Crystal, Case, Theory, Remark, Result
"SiO₂(101) (α-cristobalite, 4.9 single silanols/nm²)", "reaction Zr-O-H* + TiCl4 → Zr-O-TiCl3* + HCl (next cycle's ligand exchange; following O-H* + ZrCl4 → O-ZrCl3* + HCl and then O-ZrCl3* + H2O → O-ZrCl2(OH)* + HCl and then O-ZrCl2(OH)* + H2O → O-ZrCl(OH)2* + HCl and then O-ZrCl(OH)2* + H2O → O-Zr(OH)3* + HCl; the grafted Zr is bonded to one O and one OH of the surface), cell area 1.63 nm²", rev-vdW-DF2//r2SCAN+rVV10, r2SCAN+rVV10 missed its lab check on barriers; other bonds change too, forward barrier from the adsorbed state 1.11 eV; saddle-point energy relative to the reactant asymptote -0.23 eV; reverse barrier height measured from the adsorbed product state 0.18 eV; overall energy barrier including desorption (largest rise from any state to a subsequent one) 1.18 eV
β-phase Si₃N₄ (0001) surface functionalized with OH at 6.0 groups/nm² and NH at 6.0 groups/nm², "etch step (*N)SiF3 + HF(g) + HF(g) → *NH + HF(g) + SiF4(g) (HF breaking the last Si-N back bond, with a second HF as the proton's relay; once the site has reacted with 2 HF), cell area 1.50 nm²", HSE06-D3(BJ)//r2SCAN+rVV10 with a ωB97M-V cluster correction, "r2SCAN+rVV10 missed its lab check on barriers; the adsorbed state has already changed a bond; the surface is metastable, as it has a lower form", forward barrier from the adsorbed state 1.68 eV
"AlN(10-10), otherwise clean", "reaction GaCl2* + H* → GaCl* + HCl(g) (elimination from an adsorbed fragment; the group's Cl leaves with the other site's H) at two bonded surface atoms (Al-H and N-GaCl2), cell area 1.23 nm²", r2SCAN+rVV10, not checked against measurements; the products lie above the transition state; the saddle covers only part of the step; the surface rearranged as it relaxed, barrier height ΔE‡ 0.12 eV; overall energy barrier including desorption (largest rise from any state to a subsequent one) 2.26 eV
H-terminated Si(100)-(2×1) with one H per dimer atom, "reaction Si-H* + VCl4 → Si-VCl3* + HCl (ligand exchange on a hydrogen-ended surface), 1.18 nm² supercell", rev-vdW-DF2//r2SCAN+rVV10, not checked against measurements, E_a (relative to the adsorbed state) 1.17 eV; ΔE_TS with reactants at infinite separation as reference 0.80 eV; reverse reaction barrier relative to the adsorbed product state 0.33 eV; overall energy barrier including desorption (largest rise from any state to a later one) 1.17 eV